First-principles data

Crystal & Space group & System & Theory & Result \\
\hline
monoclinic Mn₂CoNiP₂ & P2₁/m & - & DFT (PBEsol) & lattice constant a 5.779 Å; lattice constant b 3.410 Å; lattice constant c 6.618 Å; β of the conventional cell 90.44 ° \\
monoclinic ScB₂N₃ & C2/m & - & DFT (PBE) & lattice constant a 12.22 Å; lattice constant b 2.608 Å; lattice constant c 7.718 Å; density 3.292 g/cm³; mean distance to the nearest neighbour 1.583 Å; β of the conventional cell 117.0 ° \\
rhombohedral ordered In₀.₅Ga₀.₅S₀.₅Se₀.₅ & R3m & N atom occupying a S lattice site (N_{S}) (next to 3 In), substitution level 1/8 & r2SCAN+D3(BJ) & lattice constant a 3.783 Å; lattice constant c 48.08 Å; mean distance from the doped site to its 3 nearest neighbours 2.139 Å; change in volume per atom -1.858 % \\
Pt3Se2Te4 & Cm & - & r2SCAN meta-GGA & lattice constant a 12.95 Å; lattice constant b 3.950 Å; lattice constant c 8.837 Å \\
FeCoSn2 & P6/mmm & - & DFT (PBE) & lattice constant a 5.295 Å; lattice constant c 8.733 Å; density 8.275 g/cm³; mean distance to the nearest neighbour 2.622 Å; mean distance from Co to its 10 nearest neighbours 2.630 Å \\
orthorhombic Pb₂ZrSnO₆ & Pmm2 & - & DFT (PBEsol) & lattice constant a 4.109 Å; lattice constant b 8.174 Å; lattice constant c 4.193 Å; density 8.494 g/cm³; mean distance to the nearest neighbour 2.129 Å; mean distance from Zr to its 6 nearest neighbours 2.086 Å \\
monoclinic ordered PbS₀.₁₂₅Se₀.₃₇₅Te₀.₅ & C2/m & - & DFT (PBEsol) & lattice constant a 15.29 Å; lattice constant b 8.833 Å; lattice constant c 7.651 Å \\
triclinic Bi₂Sb₄Te₉ & P1 & As atom occupying a Te lattice site (As_{Te}) (site 3 of 9), substitution level 1/18 & r2SCAN+D3(BJ) & lattice constant a 4.281 Å; lattice constant b 10.62 Å; lattice constant c 11.34 Å; mean distance from the doped site to its 6 nearest neighbours 3.011 Å; change in volume per atom -2.108 % \\
hexagonal SrAu₅ & P6/mmm & Cs atom occupying a Sr lattice site (Cs_{Sr}), doped with 25% cesium & r2SCAN meta-GGA & lattice constant a 5.711 Å; lattice constant c 4.601 Å; mean distance from the doped site to its 18 nearest neighbours 3.599 Å; change in volume per atom 1.835 % \\
YLuB4C4 & P4/m & - & r2SCAN meta-GGA & lattice constant a 5.318 Å; lattice constant c 3.519 Å \\
rhombohedral Ti₂VTa₂C₅ & R3̄m & Pb atom occupying a Ta lattice site (Pb_{Ta}), doped with 16.7% lead & DFT (PBEsol) & lattice constant a 3.089 Å; lattice constant c 37.65 Å; mean distance from the doped site to its 6 nearest neighbours 2.323 Å; change in volume per atom 2.642 % \\
monoclinic ordered YTa₀.₅Nb₀.₅O₄ & C2 & - & r2SCAN meta-GGA & lattice constant a 7.022 Å; lattice constant b 10.97 Å; lattice constant c 5.072 Å \\